[ωB97M-V//ωB97X-D3(BJ)] the gas-phase dissociative electron attachment e⁻ + MoH2F2 → MoHF2 + H⁻ (remark: not checked against measurements; a ground state's spin is unsure): thermochemical threshold at 0 K = 1.82 eV
[PBE0-D3(BJ)//ωB97X-D3(BJ)] gas-phase ion-pair formation e⁻ + Hhfac → CF3C(OH)CC(O)CF3⁺ (rearranged) + H⁻ + e⁻, parent molecule: hexafluoroacetylacetone (enol) (remark: not checked against measurements): thermochemical threshold at 0 K = 13.79 eV
[CCSD(T)//ωB97X-D3(BJ)] gas-phase dissociative ionization e⁻ + MeCpH → MeCp + H⁺ + 2 e⁻, parent molecule: 1-methylcyclopentadiene: thermochemical threshold at 0 K = 17.05 eV
[CCSD(T)//ωB97X-D3(BJ)] the gas-phase dissociative electron attachment e⁻ + SiCl2(CO) → SiCl(CO)⁻ + Cl (remark: not checked against measurements): thermochemical threshold at 0 K = 2.13 eV
[CCSD(T)//ωB97X-D3(BJ)] gas-phase dissociative ionization e⁻ + GaMe3(OH2) → GaMe2(OH2)⁺ + CH3 + 2 e⁻ (remark: not checked against measurements): thermochemical threshold at 0 K = 8.43 eV
[r2SCAN-D4//ωB97X-D3(BJ)] the gas-phase dissociative ionization e⁻ + Hf(NH3) → Hf⁺ + NH3 + 2 e⁻ (remark: not checked against measurements; an atom's spin-orbit lowering may be too small): thermochemical threshold at 0 K = 7.26 eV
[B2GP-PLYP-D3(BJ)//ωB97X-D3(BJ)] gas-phase dissociative ionization e⁻ + SiHEt3 → SiEt3⁺ + H + 2 e⁻ (remark: not checked against measurements): thermochemical threshold at 0 K = 9.86 eV
[CCSD(T)//ωB97X-D3(BJ)] Cl⁻ production by DEA to gas-phase BCl₃(NH₃) with BCl₂(NH₃) as the neutral fragment (remark: not checked against measurements): thermochemical threshold at 0 K = 1.45 eV
[ωB97M-V//ωB97X-D3(BJ)] gas-phase negative ion formation via e⁻ + MnOBr → MnO⁻ + Br (remark: not checked against measurements; spin-contaminated): thermochemical threshold at 0 K = 1.72 eV
[ωB97M-V//ωB97X-D3(BJ)] polar dissociation of an isolated CdI₂ molecule to CdI⁺ and I⁻ by electron impact (remark: not checked against measurements): thermochemical threshold at 0 K = 7.99 eV
[ωB97M-V//ωB97X-D3(BJ)] gas-phase dissociative ionization e⁻ + MoCpH(CO) → MoCpH⁺ + CO + 2 e⁻ (remark: not checked against measurements): thermochemical threshold at 0 K = 8.01 eV
[B2GP-PLYP-D3(BJ)//ωB97X-D3(BJ)] gas-phase dissociative electron attachment e⁻ + AlMe2(OH2) → AlMe(OH2) + CH3⁻ (remark: not checked against measurements): thermochemical threshold at 0 K = 2.13 eV
[r2SCAN-D4//ωB97X-D3(BJ)] Br⁻ production by DEA to gas-phase AlFBr₂ with AlFBr as the neutral fragment (remark: not checked against measurements): thermochemical threshold at 0 K = 0.85 eV
[ωB97M-V//ωB97X-D3(BJ)] gas-phase dissociative electron attachment e⁻ + GeH3(vinyl) → GeH2(vinyl)⁻ + H (remark: not checked against measurements): thermochemical threshold at 0 K = 1.91 eV
[CCSD(T)//ωB97X-D3(BJ)] the gas-phase dissociative ionization e⁻ + TiClBr → TiCl + Br⁺ + 2 e⁻ (remark: not checked against measurements): thermochemical threshold at 0 K = 16.17 eV
[B2GP-PLYP-D3(BJ)//ωB97X-D3(BJ)] dissociative electron attachment to gas-phase GaCl(NH₂)₂ forming NH₂⁻ and GaCl(NH₂) (remark: not checked against measurements): thermochemical threshold at 0 K = 3.11 eV